First-principles data

When a (100)-oriented tetragonal Al4Cr3 surface (space group I4/mmm, no. 139) (7.5 Å thin film) is calculated with r2SCAN meta-GGA (remark: doubtful), the calculated E_gap is 0.00 eV.